Compound  Space group  Method  Remark  Heat of formation [eV atom⁻¹]
LaTi2ScO6  Cm  PBE  doubtful: it includes the strain energy of another functional's geometry  -3.11